First-principles data

r2SCAN+DMFT at 600 K with a fixed double counting, paramagnetic gives orthorhombic LiLa7Fe6C14 [Amm2] (double counting: fixed, bands: r2scan, kelvin: 600) a paramagnet's gap by DMFT of 0.0 eV, a paramagnet's largest lasting local moment along one axis by DMFT of 0.58 μB and a largest instantaneous local moment along one axis by DMFT of 1.85 μB.

r2SCAN+DMFT at 600 K with a fixed double counting, paramagnetic predicts that tetragonal TaNb7Mn16Sn8 [I4mm] has a paramagnet's gap by DMFT of 0.0 eV, a largest instantaneous local moment along one axis by DMFT of 2.52 μB and a paramagnet's largest lasting local moment along one axis by DMFT of 1.59 μB.

r2SCAN+DMFT at 600 K with a fixed double counting, paramagnetic predicts that tetragonal SmCoSi [P4/nmm] (double counting: fixed, bands: r2scan, kelvin: 600) (remark: 4f levels left out; 4f moments left out) has a paramagnet's gap by DMFT of 0.0 eV and a largest instantaneous local moment along one axis by DMFT of 1.38 μB.

PBEsol+DMFT at 600 K with a fixed double counting, paramagnetic gives cubic CuV2S4 [F-43m] (double counting: fixed, kelvin: 600) a paramagnet's gap by DMFT of 0.0 eV, a paramagnet's largest lasting local moment along one axis by DMFT of 0.80 μB and a largest instantaneous local moment along one axis by DMFT of 1.98 μB. Measurements on CuV2S4 (spinel, Fd-3m) find a band gap of 0 eV (a metal, no gap).

r2SCAN+DMFT at 600 K with a fixed double counting, paramagnetic predicts that antiperovskite Fe3PtN (double counting: fixed, bands: r2scan, kelvin: 600) has a paramagnet's gap by DMFT of 0.0 eV, a paramagnet's largest lasting local moment along one axis by DMFT of 1.72 μB and a largest instantaneous local moment along one axis by DMFT of 2.36 μB.

PBEsol+DMFT at 600 K with a fixed double counting, paramagnetic gives Mg2Fe5Cu2CdAl6 [P4/mmm] (double counting: fixed, bands: pbesol, kelvin: 600) a paramagnet's gap by DMFT of 0.0 eV, a mass enhancement by DMFT of 1.86, an electronic heat capacity coefficient γ by DMFT, per formula unit of 79.4 mJ/(mol K²), a paramagnet's largest lasting local moment along one axis by DMFT of 0.91 μB and a largest instantaneous local moment along one axis by DMFT of 1.86 μB.

PBEsol+DMFT at 600 K with a fixed double counting, paramagnetic predicts that orthorhombic La2CoSn4 [Amm2] (double counting: fixed, kelvin: 600) has a paramagnet's gap by DMFT of 0.0 eV, a mass enhancement by DMFT of 1.30, an electronic heat capacity coefficient γ by DMFT, per formula unit of 12.6 mJ/(mol K²), a paramagnet's largest lasting local moment along one axis by DMFT of 0.40 μB and a largest instantaneous local moment along one axis by DMFT of 1.44 μB.

r2SCAN+DMFT at 600 K with a fixed double counting, paramagnetic gives orthorhombic NbV5AuSn [Pmm2] (double counting: fixed, bands: r2scan, kelvin: 600) a paramagnet's gap by DMFT of 0.0 eV, a paramagnet's largest lasting local moment along one axis by DMFT of 0.55 μB and a largest instantaneous local moment along one axis by DMFT of 1.97 μB.

PBEsol+DMFT at 600 K with a fixed double counting, paramagnetic gives tetragonal Ti4Mn3Al [P4/mmm] (double counting: fixed, bands: pbesol, kelvin: 600) a paramagnet's gap by DMFT of 0.0 eV, a mass enhancement by DMFT of 1.58, an electronic heat capacity coefficient γ by DMFT, per formula unit of 26.3 mJ/(mol K²), a paramagnet's largest lasting local moment along one axis by DMFT of 1.16 μB and a largest instantaneous local moment along one axis by DMFT of 2.29 μB.

r2SCAN+DMFT at 600 K with a fixed double counting, paramagnetic gives tetragonal LaFeZn2Ga4 [P-4m2] (double counting: fixed, bands: r2scan, kelvin: 600) a paramagnet's gap by DMFT of 0.0 eV, a paramagnet's largest lasting local moment along one axis by DMFT of 1.89 μB and a largest instantaneous local moment along one axis by DMFT of 2.24 μB.

PBEsol+DMFT at 600 K, paramagnetic gives tetragonal Nb3TcO10 [I4/mmm] (double counting: following, bands: pbesol, kelvin: 600) a paramagnet's gap by DMFT of 0.0 eV, a mass enhancement by DMFT of 1.60, an electronic heat capacity coefficient γ by DMFT, per formula unit of 30.0 mJ/(mol K²), a paramagnet's largest lasting local moment along one axis by DMFT of 0.54 μB and a largest instantaneous local moment along one axis by DMFT of 1.77 μB.

r2SCAN+DMFT at 600 K with a fixed double counting, paramagnetic predicts that monoclinic Ni3Mo8N12 [C2/m] has a paramagnet's gap by DMFT of 0.0 eV, a mass enhancement by DMFT of 1.30, an electronic heat capacity coefficient γ by DMFT, per formula unit of 26.0 mJ/(mol K²), a largest instantaneous local moment along one axis by DMFT of 1.71 μB and a paramagnet's largest lasting local moment along one axis by DMFT of 0.22 μB.

r2SCAN+DMFT at 600 K with a fixed double counting, paramagnetic gives monoclinic Nb4VTe4 [P2/m] (double counting: fixed, bands: r2scan, kelvin: 600) a paramagnet's gap by DMFT of 0.0 eV, a paramagnet's largest lasting local moment along one axis by DMFT of 1.09 μB and a largest instantaneous local moment along one axis by DMFT of 2.06 μB.

r2SCAN+DMFT at 600 K with U = 7.8 eV, J = 0.93 eV and a fixed double counting, paramagnetic gives orthorhombic YCo2Cu3 [Pmma] (u: 7.8, j: 0.93, double counting: fixed, bands: r2scan, kelvin: 600) a paramagnet's gap by DMFT of 0.0 eV, a paramagnet's largest lasting local moment along one axis by DMFT of 0.60 μB and a largest instantaneous local moment along one axis by DMFT of 1.47 μB.

PBEsol+DMFT at 600 K with a fixed double counting, paramagnetic gives ScNiPt2 [P4/mmm] (double counting: fixed, kelvin: 600) a paramagnet's gap by DMFT of 0.0 eV, a mass enhancement by DMFT of 1.60, an electronic heat capacity coefficient γ by DMFT, per formula unit of 15.9 mJ/(mol K²), a paramagnet's largest lasting local moment along one axis by DMFT of 0.30 μB and a largest instantaneous local moment along one axis by DMFT of 1.02 μB.

PBEsol+DMFT at 600 K with a fixed double counting, paramagnetic predicts that tetragonal Co8Ge [I4/mmm] (double counting: fixed, bands: pbesol, kelvin: 600) has a paramagnet's gap by DMFT of 0.0 eV, a mass enhancement by DMFT of 1.95, an electronic heat capacity coefficient γ by DMFT, per formula unit of 124.3 mJ/(mol K²), a paramagnet's largest lasting local moment along one axis by DMFT of 0.62 μB and a largest instantaneous local moment along one axis by DMFT of 1.55 μB.